Simulation summary

## aqueous-phase Si–N bond scission by F⁻/NH4⁺ in the SiN_x model cluster Si(OH)3-N(SiH3)2, 3 further explicit waters, etchant at 1 mol/L, its parts already together, associative path
PBE0-D3(BJ)/SMD//B3LYP-D4 results
remark: this method missed its lab check
complexation free energy at 25 °C (reactant complex minus separated reactants): 11.1 kJ mol⁻¹
activation free energy from the separated reactants to the first transition state (Si–F bond formation) at 25 °C: 41.3 kJ mol⁻¹
G_rel of the 1st intermediate (adduct, T = 25 °C, referenced to separated reactants): 24.3 kJ mol⁻¹
Gibbs free energy change from the isolated reactants to the second transition state (hydrogen transfer) at 25 °C: 56.5 kJ mol⁻¹
free energy of intermediate 2 (an adduct) with respect to the isolated reactants at 25 °C: 44.5 kJ mol⁻¹
ΔG(TS3, Si–N cleavage + H transfer) vs. separated reactants at 25 °C: 49.7 kJ mol⁻¹

## cleavage of the Si–Si bond in the Si cluster model SiH2(OH)-Si(SiH3)3 by HF in water, 3 further explicit waters, etchant at 1 mol/L, associative path
PBE0-D3(BJ)/SMD//B3LYP-D4 results
remark: this method missed its lab check
complexation free energy at 25 °C (reactant complex minus separated reactants): 12.0 kJ mol⁻¹
ΔG(separated reactants → TS1) for Si-F formation with 2 H transfers at 25 °C: 53.3 kJ mol⁻¹
G_rel of the 1st intermediate (adduct, T = 25 °C, referenced to separated reactants): 47.5 kJ mol⁻¹
ΔG(separated reactants → Int2) at 25 °C, with the bond cleaved and a new substituent on the central atom: 43.0 kJ mol⁻¹
Gibbs free energy of the product complex relative to the separated reactants at 25 °C: -63.9 kJ mol⁻¹

## the aqueous cleavage of the Si-N bond of Si(NH2)3-N(CH3)2 (a cluster model of SiCN) by HF, 3 further explicit waters, etchant at 1 mol/L, associative path
PBE0-D3(BJ)/SMD//B3LYP-D4 results
remark: this method missed its lab check
complexation free energy at 25 °C (reactant complex minus separated reactants): -32.0 kJ mol⁻¹
activation free energy from the separated reactants to the first transition state (Si–F bond formation) at 25 °C: -0.6 kJ mol⁻¹
free energy ΔG of the reaction intermediate referenced to infinitely separated reactants (adduct, 25 °C): -51.8 kJ mol⁻¹
free energy of the second transition state (Si–N bond breaking) relative to the isolated reactants at 25 °C: -43.9 kJ mol⁻¹
Gibbs free energy of the product complex relative to the separated reactants at 25 °C: -99.0 kJ mol⁻¹

## wet-etch step in which aqueous HF2⁻ breaks the Si-O bond of the SiO2 cluster model SiF3-OSiF3, 3 further explicit waters, etchant at 1 mol/L, associative path
PBE0-D3(BJ)/SMD//B3LYP-D4 results
remark: this method missed its lab check
complexation free energy at 25 °C (reactant complex minus separated reactants): 17.5 kJ mol⁻¹
G_rel of the 1st intermediate (adduct, T = 25 °C, referenced to separated reactants): -17.7 kJ mol⁻¹
relative Gibbs energy of TS2 at 25 °C (forming Si–F bond, 4 H transfers, separated reactants = 0): 7.6 kJ mol⁻¹
free energy of intermediate 2 (an adduct) with respect to the isolated reactants at 25 °C: -38.8 kJ mol⁻¹
ΔG(TS3, Si–O cleavage) vs. separated reactants at 25 °C: -15.5 kJ mol⁻¹
ΔG(INT3, adduct) vs. separated reactants at 25 °C: -30.3 kJ mol⁻¹

## the aqueous cleavage of the Si-H bond of Si(SiH3)(NH2)(OH)-H (a cluster model of silicon with nitrogen) by HF, 3 further explicit waters, etchant at 1 mol/L, associative path
LC-ωPBE-D3(BJ)/SMD//B3LYP-D4 results
remark: this method missed its lab check
complexation free energy at 25 °C (reactant complex minus separated reactants): 5.5 kJ mol⁻¹
Gibbs energy of the first transition state relative to the separated reactants (Si-F forms and Si-O forms, 25 °C): 47.7 kJ/mol
free energy ΔG of the reaction intermediate referenced to infinitely separated reactants (adduct, 25 °C): 10.6 kJ mol⁻¹
TS2 free energy referenced to the infinitely separated reactants (Si–H bond rupture and 3-fold H transfer, 25 °C): 57.7 kJ mol⁻¹
Gibbs free energy of the product complex relative to the separated reactants at 25 °C: -121.0 kJ mol⁻¹

## the aqueous cleavage of the Ga-O bond of Ga(OH)F(H2O)-OGa(OH)2(H2O) (a cluster model of Ga2O3) by OH⁻, 3 further explicit waters, etchant at 1 mol/L, hydrolysis
PBE0-D3(BJ)/SMD//B3LYP-D4 results
remark: this method missed its lab check; includes the metal's uptake of water; the metal may hold too few waters; forms with a further bridge, which can be much lower, were left out
complexation free energy at 25 °C (reactant complex minus separated reactants): -59.0 kJ mol⁻¹
G(TS) − ΣG(isolated reactants) for Ga–O bond cleavage at 25 °C: -33.4 kJ mol⁻¹
Gibbs free energy of the product complex relative to the separated reactants at 25 °C: -47.2 kJ mol⁻¹

## aqueous-phase reaction of F⁻ with SiH(GeH3)F-H (SiGe cluster model) that breaks the Si-H bond, 3 further explicit waters, etchant at 1 mol/L, associative path
r²SCAN-D4/SMD//B3LYP-D4 results
remark: this method missed its lab check
complexation free energy at 25 °C (reactant complex minus separated reactants): 38.0 kJ mol⁻¹
free energy ΔG of the reaction intermediate referenced to infinitely separated reactants (adduct, 25 °C): 0.9 kJ mol⁻¹
Gibbs energy of the second transition state relative to the separated reactants (Si-O forms, Si-H breaks and 2 H transfers, 25 °C): 76.0 kJ/mol
Gibbs free energy of the product complex relative to the separated reactants at 25 °C: -86.2 kJ mol⁻¹

## aqueous Ti-O scission with H3PO4 as the etching species (Ti(OH)2F-OTi(OH)3 cluster for TiO2), 3 further explicit waters, etchant at 1 mol/L, a path on which the metal first binds the new group
ωB97M-V/C-PCM//B3LYP-D4 results
remark: this method missed its lab check; includes the metal's uptake of water; the metal may hold too few waters; forms with a further bridge, which can be much lower, were left out
complexation free energy at 25 °C (reactant complex minus separated reactants): 11.4 kJ mol⁻¹
activation free energy from the separated reactants to the first transition state (Ti–O bond formation) at 25 °C: 0.3 kJ mol⁻¹
relative Gibbs energy of intermediate 1 (bond intact, new group other than H2O on the metal center, 25 °C, separated reactants = 0): -28.6 kJ mol⁻¹
Gibbs free energy change from the isolated reactants to the second transition state (hydrogen transfer) at 25 °C: 4.6 kJ mol⁻¹
Gibbs free energy change at 25 °C from the separated reactants to the second intermediate, with the bond intact and a new non-water ligand on the metal center: -13.3 kJ mol⁻¹
Gibbs free energy of the product complex relative to the separated reactants at 25 °C: 11.7 kJ mol⁻¹